* orthorhombic ordered Mg0.5Zn0.5O (space group Pmc21), substitutional S on the O site (S_O), an ordered alloy, on the 2a site with 2 Mg + 2 Zn neighbours at a mean 1.98 Å, with the pure elements as reservoirs: rev-vdW-DF2 with HSE06 band edges (remark: not checked against measurements) formation energy ΔEf with the Fermi level at the center of the bandgap 2.92 eV, energetically most favorable charge state, Fermi level halfway between VBM and CBM 0.00 e
* zircon (ZrSiO4), Mn interstitial defect (Mn_i), with the pure elements as reservoirs: r2SCAN with HSE06 band edges (remark: a lower state may be missing; not checked against measurements) formation energy ΔEf with the Fermi level at the center of the bandgap 2.00 eV, energetically most favorable charge state, Fermi level halfway between VBM and CBM 2 e
* tetragonal ordered In0.5Al0.5P (space group P-4m2), substitutional Si on the P site (Si_P), with the pure elements as reservoirs: rev-vdW-DF2 with HSE06 band edges (remark: not checked against measurements) formation energy ΔEf with the Fermi level at the center of the bandgap 1.71 eV, energetically most favorable charge state, Fermi level halfway between VBM and CBM -1 e
* indium antimonide, substitutional Sr on the In site (Sr_In), with the pure elements as reservoirs: rev-vdW-DF2 with HSE06 band edges (remark: an unsure finite-size correction; not checked against measurements) formation energy ΔEf with the Fermi level at the center of the bandgap -0.20 eV, energetically most favorable charge state, Fermi level halfway between VBM and CBM -1 e
* cubic ordered In0.75Al0.25As (space group P-43m), substitutional K on the Al site (K_Al), an ordered alloy, with the pure elements as reservoirs: r2SCAN+rVV10 with HSE06 band edges + a polaron self-interaction correction (remark: not converged with the cell's size; not checked against measurements) formation energy ΔEf with the Fermi level at the center of the bandgap 2.84 eV, energetically most favorable charge state, Fermi level halfway between VBM and CBM -1 e
* ordered Hf0.5Zr0.5O2 (space group Cmmm), Mn interstitial defect (Mn_i), with the pure elements as reservoirs: DFT-HSE06 (remark: a lower state may be missing; a hybrid suits this metal reservoir poorly; not checked against measurements) formation energy ΔEf with the Fermi level at the center of the bandgap -0.25 eV, energetically most favorable charge state, Fermi level halfway between VBM and CBM 2 e, defect formation energy ΔHD,q (q = +4, EF = EV) -9.63 eV, defect formation energy ΔHD,q (q = +3, EF = EV) -8.27 eV, defect formation energy ΔHD,q (q = +2, EF = EV) -5.61 eV, defect formation energy ΔHD,q (q = +1, EF = EV) -1.46 eV
* cubic dysprosia, Ti interstitial defect (Ti_i), with the pure elements as reservoirs: r2SCAN with HSE06 band edges (remark: a lower state may be missing; an unsure finite-size correction; the guest's 4f shell is frozen; not checked against measurements) formation energy ΔEf with the Fermi level at the center of the bandgap -0.04 eV, energetically most favorable charge state, Fermi level halfway between VBM and CBM 3 e
* MgAl2O4 spinel (space group Fd-3m), Br on O's site, with the pure elements as reservoirs: r2SCAN with HSE06 band edges (remark: not converged with the cell's size; not checked against measurements) formation energy ΔEf with the Fermi level at the center of the bandgap 5.86 eV, energetically most favorable charge state, Fermi level halfway between VBM and CBM 1 e
* InAl3P4 (space group P-43m), B on In's site, an ordered alloy, with the pure elements as reservoirs: r2SCAN with HSE06 band edges (remark: not checked against measurements) formation energy ΔEf with the Fermi level at the center of the bandgap 1.30 eV, energetically most favorable charge state, Fermi level halfway between VBM and CBM 0.00 e
* cubic ordered AlSb0.75As0.25 (space group P-43m), substitutional Si on the Al site (Si_Al), an ordered alloy, with the pure elements as reservoirs: r2SCAN+rVV10 with HSE06 band edges (remark: not checked against measurements) formation energy ΔEf with the Fermi level at the center of the bandgap 1.19 eV, energetically most favorable charge state, Fermi level halfway between VBM and CBM 1 e
* alpha-arsenic tritelluride (space group C2/m), substitutional Cd on the As site (Cd_As), on the 4i site with 6 Te neighbours at a mean 2.87 Å, with the pure elements as reservoirs: r2SCAN+rVV10 with HSE06 band edges (remark: not checked against measurements) formation energy ΔEf with the Fermi level at the center of the bandgap -0.51 eV, energetically most favorable charge state, Fermi level halfway between VBM and CBM -1 e
* luzonite-type Ga0.75Al0.25As, Cu interstitial defect (Cu_i), an ordered alloy, with the pure elements as reservoirs: DFT-HSE06 (remark: a lower state may be missing; not checked against measurements) formation energy ΔEf with the Fermi level at the center of the bandgap 1.32 eV, energetically most favorable charge state, Fermi level halfway between VBM and CBM 1 e, defect formation energy ΔHD,q (q = +1, EF = EV) 0.49 eV